DFT results

r2SCAN gives a (001)-cut slab of aluminum nitride (AlN) (thickness t ≈ 8 Å) an E_vac − E_CBM of 1.12 eV.